First-principles data

When an O atom (bonded to 3 In and 1 Ga; 3.04 Å from the defect) at an O vacancy holding one H (charge +1; as H on metal; the missing O was bonded to 2 In and 1 Ga; nearest metals Ga at 2.0 Å, In at 2.4 Å, In at 2.7 Å, In at 3.1 Å and In at 3.3 Å) in non-crystalline In–Ga–Zn oxide with [In]:[Ga]:[Zn] = 10:1:1 is calculated with r2SCAN (remark: such values missed their lab check; a learned potential made the glass), the ¹⁷O NMR quadrupolar coupling parameter C_Q is 3.72 MHz and the asymmetry parameter of the nuclear quadrupole interaction is 0.43.

We ran binary-encounter-Bethe (BEB) theory on Hartree-Fock orbitals with an ωB97M-V threshold on gaseous ZrCpCl (name: chloro(cyclopentadienyl)zirconium) (remark: not checked against measurements; Hartree-Fock's electronic state may differ from DFT's) and found that its electron-impact total ionization cross section (TICS) at 50 eV is 18.2 Å², its electron-impact total ionization cross section (TICS) at 70 eV is 18.8 Å², its electron-impact total ionization cross section (TICS) at 100 eV is 18.1 Å², its electron-impact total ionization cross section (TICS) at 200 eV is 14.1 Å², its electron-impact total ionization cross section (TICS) at 500 eV is 8.16 Å² and its electron-impact total ionization cross section (TICS) at 1000 eV is 4.92 Å².

When a Ge substitutional on Al in α-aluminum oxide (R-3c) (charge -2, spin 1/2, about C3 symmetry, nucleus: O with 3 Al at 1.78 to 1.86 Å, 2.73 Å from the atom with the most spin, mean of 3 alike) is calculated with HSE06 (remark: this charge is never the stable one), the ¹⁷O hyperfine coupling (A_xx + A_yy + A_zz)/3 is -34.0 MHz, the b(¹⁷O) in A∥ = a + 2b is -4.59 MHz, the oxygen-17 quadrupole coupling constant (QCC) is 3.36 MHz, the nuclear quadrupole coupling asymmetry η is 0.58, the Voronoi spin population of the atom is 0.042 electrons and the integrated s spin density inside the atomic PAW sphere is 0.004 electrons.

When a W substitutional on Ga in alpha-gallium nitride (direction-averaged, q = +3, n_def = 1e20 cm⁻³, carrier-phonon scattering not included) is calculated with HSE06 (partly with r2SCAN force constants) + T-matrix and Boltzmann transport (remark: the same calculation in r2SCAN missed its lab check on dopants that give free carriers; the defect's scattering is probably a little low; from a small supercell, whose images affect the defect strongly), the phonon heat conductivity at a temperature of 200 K is 130 W m-1 K-1, the phonon heat conductivity at a temperature of 400 K is 71.0 W m-1 K-1 and the phonon heat conductivity at a temperature of 600 K is 51.8 W m-1 K-1.

We ran B2GP-PLYP-D3(BJ)//ωB97X-D3(BJ) on the gas-phase EI fragmentation pathway ScH2(OH) + e⁻ → ScH(OH) + H⁺ + 2e⁻ (remark: not checked against measurements) and found that its 0 K thermochemical limit for the reaction is 16.60 eV.

When the gas-phase dissociation PdCp⁺ → Pd + Cp⁺ is calculated with ωB97M-V//ωB97X-D3(BJ) (remark: not checked against measurements), the dissociation energy D_0 is 3.05 eV.

We ran ωB97M-V//ωB97X-D3(BJ) on the SiHFI + F⁻ channel of DEA to gaseous SiHF2I (remark: not checked against measurements) and found that its 0 K thermochemical limit for the reaction is 3.35 eV.

When the reaction O-H* + Mo(NtBu)2(NMe2)2 → O-Mo(NtBu)2(NMe2)* + HNMe2 (Mo(NtBu)2(NMe2)2 = bis(tert-butylimido)bis(dimethylamido)molybdenum) on a-TiO2 with a surface OH coverage of 4.1 per nm² (1.46 nm² supercell) is calculated with rev-vdW-DF2//r2SCAN+rVV10 (remark: r2SCAN+rVV10 missed its lab check on barriers; a lower path may exist; one patch of a glass that a learned potential made), the barrier height measured from the adsorbed state is 0.26 eV and the apparent activation energy relative to the separated reactants is -1.15 eV.